According to r2SCAN, Hf2TaFe (space group P4/mmm) has an interband ε2 (0.5 eV) of 66, an interband ε2 (0.75 eV) of 51, an interband ε2 (1 eV) of 35, an interband ε2 (1.25 eV) of 34, an interband ε2 (1.5 eV) of 29 and an interband ε2 (2 eV) of 20.
According to r2SCAN, tetragonal LaAgIn$_6$ (space group P4/mmm) has a states at the Fermi level of 0.28 per eV per atom.
According to r2SCAN+rVV10, monoclinic C$_{16}$H$_{14}$Cl$_2$Cu$_2$N$_2$O$_2$ (space group P2$_1$/c) has a volume of 10.4 Å³ per atom.
At the r2SCAN level, the 119Sn nuclear gamma resonance (NGR) spectrum of tetragonal Ru$_2$TaSn (space group I4/mmm) shows an isomer shift against CaSnO3 or SnO2 (Sn) of 1.16 mm/s, a quadrupole splitting (Sn) of 0.08 mm/s, a field gradient Vzz (Sn) of -0.92 ×10²¹ V/m² and a field gradient's asymmetry (Sn) of 0.00.
According to r2SCAN, V2AuAl (space group I4/mmm) has a mean Bader charge (V) of 0.69 e, a mean Bader charge (Au) of -2.35 e and a mean Bader charge (Al) of 0.96 e.
At the r2SCAN+rVV10 level, orthorhombic CeYTe$_3$ (space group Cmcm) shows a distance to the next valence band of its spin of 0.07 eV.
At the r2SCAN level, BaLa5S8 (space group I-4) shows an interband ε2 (0.5 eV) of 2.9, an interband ε2 (0.75 eV) of 2.6, an interband ε2 (1 eV) of 2.5, an interband ε2 (1.25 eV) of 1.4, an interband ε2 (1.5 eV) of 1.7 and an interband ε2 (2 eV) of 0.84.
According to r2SCAN shifted to the HSE06 gap, RbAcGeO4 (space group P21/m) has a refractive index at 589 nm (along b) of 1.71, a refractive index at 589 nm (nearly perpendicular to the ab plane) of 1.71 and a refractive index at 589 nm (at 4° from a) of 1.76.
According to r2SCAN, tetragonal La$_3$ZrPd$_{12}$ (space group P4/mmm) has a mean interband ε2 from 800 to 2500 nm of 5.3.
At the r2SCAN+rVV10 level, monoclinic K$_3$FeSe$_3$ (space group P2$_1$/c) shows an elastic constant (C46) of -2.4 GPa.
At the r2SCAN level, Hf4InSnC2 (space group P-6m2) shows a states at the Fermi level of 0.31 per eV per atom.
At the r2SCAN level, monoclinic MgSeO$_3$·2H$_2$O (space group P2$_1$/c) shows an elastic constant (C46) of -6.2 GPa.
According to r2SCAN+rVV10 shifted to the HSE06 gap, triclinic C$_{10}$H$_{14}$Cl$_2$CoN$_2$O$_2$ (space group P-1) has a refractive index at long wavelengths of 1.69, an electronic permittivity of 2.86, a refractive index at 589 nm of 1.71, a birefringence at long wavelengths of 0.198, a birefringence at 589 nm of 0.210 and a Abbe number of 46.
According to r2SCAN+rVV10, triclinic ScPSe$_3$S (space group P-1) has an energy above hull of 8 meV/atom, a cohesive energy of 4.07 eV/atom and a density of 3.91 g/cm³.
According to r2SCAN, antiperovskite Ca3PbO (space group Pm-3m) has a mean Bader charge (Ca) of 1.36 e, a mean Bader charge (Pb) of -2.52 e and a mean Bader charge (O) of -1.57 e.
According to r2SCAN, orthorhombic Ti$_3$Pd$_4$In (space group Pmma) has an electrons per atom (filled shells, Ti 3d) of 2.8, a band centre from the Fermi level (filled shells, Ti 3d) of -1.97 eV, an electrons per atom (filled shells, Pd 4d) of 9.2, a band centre from the Fermi level (filled shells, Pd 4d) of -3.84 eV, an electrons per atom (filled shells, In 5s) of 1.2 and a band centre from the Fermi level (filled shells, In 5s) of -6.67 eV.